First-principles data

Crystal; Space group; Case; Theory; Remark; Result
Ba5Ta4O15; P-3m1; Si substituting for O (site 3 of 3), 1 in 15; r2SCAN+rVV10; doubtful: the moment doesn't fit the electron count, so bands are partly filled on this k-mesh; "net spin magnetic moment per cell 1.5 μB; highest spin moment of any atom 0.474 μB"
monoclinic ZrTi₅C₆; C2/m, No. 12; neutral C-site vacancy (V_C) (site 1 of 2), 36-atom host supercell; HSE06 hybrid DFT; -; electronic density of states near the Fermi level (within about 0.4 eV) 0.148 states/eV per atom
monoclinic LaNb₂O₆ (110); C2/m, No. 12; 11.0 Å thick film; PBEsol+DMFT; -; computed band gap 0.0 eV
orthorhombic ordered Hf₀.₅Zr₁.₅N (010); Amm2, No. 38; 7.6 Å thick film; r2SCAN meta-GGA; -; workfunction 3.3 eV
cubic Nb₃Cr (110); Fm-3m, No. 225; 4.5 Å thick film; MACE-MPA-0 (machine-learned potential); -; specific surface energy 2.1 J/m²
VW2GeSi5; I4mm; (110) surface, 4.5 Å film; r2SCAN+SOC; doubtful: it includes the strain energy of another functional's geometry; specific surface energy 2.1 J/m²
tetragonal SrCuGe; P4/nmm, No. 129; Ni replacing Cu (Ni_Cu), 1/8 substitution; r2SCAN meta-GGA; -; electronic density of states near the Fermi level (within about 0.4 eV) 0.531 states/eV per atom
orthorhombic La₃Bi₂Te; Immm, No. 71; -; DFT (PBEsol); -; incompressibility 56 GPa